Calculated properties

At the LDA level, a (10-10)-oriented PdPtSb2 surface in P-3m1, trigonal (10.7 Å film) (remark: doubtful: it includes the strain energy of another functional's geometry) shows a specific surface energy of 0.88 J/m².
At the SevenNet-l3i5 (machine-learned potential) level, a (10-11)-oriented SrOs2O6 surface in P-31m, trigonal (10.2 Å film) shows a specific surface energy of 0.55 J/m².
According to SG4, a (100)-oriented K2HOBr surface in P21/m, monoclinic (19.0 Å film) has a specific surface energy of 0.16 J/m².
At the HSE level, the (11-20) surface of RhCoCu2Al6 in P3m1 (4.1 Å film) (remark: doubtful: it includes the strain energy of another functional's geometry) shows a specific surface energy of 1.56 J/m².
According to GGA-PBEsol, a (311)-oriented Ir surface (13.9 Å film) has a specific surface energy of 3.37 J/m².
According to SevenNet-l3i5 (machine-learned potential), the (110) surface of CaBiO2I in Cmcm (10.5 Å film) has a specific surface energy of 0.54 J/m².
At the r²SCAN level, a (10-10)-oriented Sc3Ru3Ge2Si surface in P-62m, hexagonal (17.9 Å film) shows a specific surface energy of 2.08 J/m².
At the r²SCAN level, a (010)-oriented V5Mn6Si surface in Cmmm, orthorhombic (18.0 Å film) (remark: doubtful) shows a specific surface energy of 2.36 J/m².
According to MACE-MPA-0 (machine-learned potential), a (11-20)-oriented NiCu5 surface in P-3m1, trigonal (7.5 Å film) has a specific surface energy of 1.68 J/m².
According to HSE, the (110) surface of Sc2RuCo in P4/mmm (4.4 Å film) (remark: doubtful: it includes the strain energy of another functional's geometry) has a specific surface energy of 1.67 J/m².
At the GGA-PBEsol level, a (10-10)-oriented Ti3Nb3Ge2Si surface in P-62m, hexagonal (5.9 Å film) shows a specific surface energy of 2.51 J/m².
At the HSE level, the (100) surface of Ta2Co in I4/mcm (12.1 Å film) (remark: doubtful: it includes the strain energy of another functional's geometry) shows a specific surface energy of 3.17 J/m².
According to GGA-PBEsol, the (100) surface of CsCo2S2 in I4/mmm (5.6 Å film) has a specific surface energy of 0.66 J/m².
According to r²SCAN, a (100)-oriented MgCdSSe surface in Pmn21, orthorhombic (4.2 Å film) has a specific surface energy of 0.41 J/m².
According to SevenNet-0 (machine-learned potential), a (11-20)-oriented NiCu3Al3 surface in R3m, rhombohedral (4.0 Å film) has a specific surface energy of 1.37 J/m².
At the HISS level, the (101) surface of Tl2SeI4 in I4/mmm (5.9 Å film) (remark: doubtful: it includes the strain energy of another functional's geometry) shows a specific surface energy of 0.05 J/m².
According to HSE, a (100)-oriented Mg2HgZnS4 surface in I-42m, tetragonal (8.5 Å film) has a specific surface energy of 0.95 J/m².
According to r²SCAN, a (11-20)-oriented Ca2NiCu surface in R3m, rhombohedral (8.1 Å film) has a specific surface energy of 0.90 J/m².
According to vdW-DF-cx, a (10-10)-oriented Pb6STe5 surface in P-3m1, trigonal (3.9 Å film) (remark: doubtful: it includes the strain energy of another functional's geometry) has a specific surface energy of 0.57 J/m².
According to GGA-PBEsol, a (110)-oriented Ra2CaWO6 surface in Fm-3m, cubic (9.0 Å film) (remark: doubtful: the cell isn't fully relaxed) has a specific surface energy of 1.02 J/m².
According to r²SCAN, the (110) surface of La2RhSn4 in Amm2 (8.1 Å film) has a specific surface energy of 0.97 J/m².
At the optPBE-vdW level, a (110)-oriented Mo5Pt4 surface in I4/mmm, tetragonal (5.9 Å film) (remark: doubtful: it includes the strain energy of another functional's geometry) shows a specific surface energy of 2.15 J/m².
According to HISS, a (110)-oriented MnRh2Ga surface in Fm-3m, cubic (4.2 Å film) (remark: doubtful: it includes the strain energy of another functional's geometry) has a specific surface energy of 1.92 J/m².
At the PBEsol+D3 level, a (110)-oriented La3AuS6 surface in P-1, triclinic (7.1 Å film) (remark: doubtful: it includes the strain energy of another functional's geometry) shows a specific surface energy of 0.82 J/m².
At the r²SCAN level, the (11-20) surface of GeSi3C in R-3m (7.2 Å film) shows a specific surface energy of 1.16 J/m².
According to r²SCAN, a (110)-oriented RuRhPt2Al4 surface in P4mm, tetragonal (4.3 Å film) has a specific surface energy of 1.79 J/m².
According to BEEF-vdW, a (100)-oriented Pd3In2As surface in Cmc21, orthorhombic (11.6 Å film) (remark: doubtful: it includes the strain energy of another functional's geometry) has a specific surface energy of 0.89 J/m².
At the HSE level, a (100)-oriented MgPt5Pd2 surface in I4/mmm, tetragonal (5.8 Å film) (remark: doubtful: it includes the strain energy of another functional's geometry) shows a specific surface energy of 1.95 J/m².
According to WC, the (11-20) surface of Sr2AgO2Br in R-3m (4.0 Å film) has a specific surface energy of 0.65 J/m².
At the GGA-PBEsol level, a (110)-oriented Zr2TiCu surface in P4/mmm, tetragonal (4.3 Å film) shows a specific surface energy of 1.66 J/m².
At the r²SCAN level, a (010)-oriented V3B4 surface in Immm, orthorhombic (7.5 Å film) shows a specific surface energy of 4.32 J/m².
At the r²SCAN level, a (010)-oriented Ga2AlB2As5 surface in Cm, monoclinic (7.4 Å film) shows a specific surface energy of 0.75 J/m².